RPBE//r2SCAN+rVV10 predicts that the etch step (*N)2(*NH)SiH + HF(g) + HF(g) → (*N)2SiHF···*NH2 + HF(g) (HF adding across the Si-N back bond (to *NH), with a second HF as the proton's relay) on β-Si3N4(0001) with 6.0 Si-H and 6.0 NH per nm² (1.50 nm² cell) (remark: not checked against measurements) has a co-adsorption energy of both molecules before reaction (negative if bound) of -0.53 eV, a reaction energy (from the separated reactants to the separated products) of 0.42 eV, a reaction energy (from the separated reactants to the adsorbed products, before desorption) of 0.18 eV and a desorption energy of the gaseous product of 0.24 eV.
r2SCAN+rVV10 predicts that the etch step (*N)(*O)2Si(NH2) + HF(g) + H2O(g) → (*N)(*O)2SiF + H2O(g) + NH3(g) (HF replacing NH2, with H2O as the proton's relay) on non-crystalline Si2N2O with functional groups at areal densities of 1.7 nm⁻² (NH2), 3.4 nm⁻² (OH) and 3.4 nm⁻² (NH) (Si site, starting coordination 2 O (1.63, 1.64 Å) + 2 N (1.71, 1.72 Å), rupture of the 1.71 Å bond, lateral cell area 1.18 nm²) (remark: not checked against measurements; one patch of a glass that a learned potential made; one site of one small amorphous model; the surface is metastable, as it has a lower form) has a co-adsorption energy of both molecules before reaction (negative if bound) of -1.72 eV.
rev-vdW-DF2//r2SCAN+rVV10 predicts that the etch step (*O)3Si(OH) + HF(g) + HF(g) → (*O)3SiF + HF(g) + H2O(g) (HF replacing OH, with a second HF as the proton's relay) on amorphous SiO2 (4.1 OH/nm²) (starting geometry around one Si atom: Si-O bonds of 1.59, 1.61, 1.64 and 1.65 Å, in a cell of 1.45 nm²) (remark: not checked against measurements; one patch of a glass that a learned potential made; one site of one small amorphous model; the surface is metastable, as it has a lower form) has a co-adsorption energy of both molecules before reaction (negative if bound) of -1.37 eV, a reaction energy (from the separated reactants to the separated products) of -0.09 eV, a reaction energy (from the separated reactants to the separated products, at the best site found) of -0.25 eV, a reaction energy (from the separated reactants to the adsorbed products, before desorption) of -0.80 eV and a desorption energy of both gaseous products of 0.70 eV.
RPBE//r2SCAN+rVV10 predicts that the etch step *ZrF2 + *O + HF(g) + H2O(g) → *ZrF2-F + *O-H + H2O(g) (HF splitting its H-F bond over ZrF2 and O, with H2O as the proton's relay) on fluorinated monoclinic ZrO2(001), with 7.5 bridging F per nm² (computational cell spanning 1.07 nm² in the surface plane) (remark: not checked against measurements) has a co-adsorption energy of both molecules before reaction (negative if bound) of -1.00 eV, a reaction energy (from the separated reactants to the separated products) of -0.87 eV, a reaction energy (from the separated reactants to the adsorbed products, before desorption) of -1.21 eV and a desorption energy of the gaseous product of 0.34 eV.
HSE06-D3(BJ)//r2SCAN+rVV10 with a ωB97M-V cluster correction predicts that the etch step (*Ge)2Ge(OH)2 + H2O(g) + H2O(g) → (*Ge)Ge(OH)3 + *GeH + H2O(g) (H2O breaking the Ge-Ge back bond, with a second H2O as the proton's relay; once the site has reacted with 1 H2O) on (111) surface of germanium with every outermost atom terminated by a single hydrogen atom (computational cell spanning 1.25 nm² in the surface plane) (remark: not checked against measurements) has a co-adsorption energy of both molecules before reaction (negative if bound) of -0.93 eV, a reaction energy (from the separated reactants to the separated products) of 0.25 eV, a reaction energy (from the separated reactants to the adsorbed products, before desorption) of -0.16 eV and a desorption energy of the gaseous product of 0.41 eV.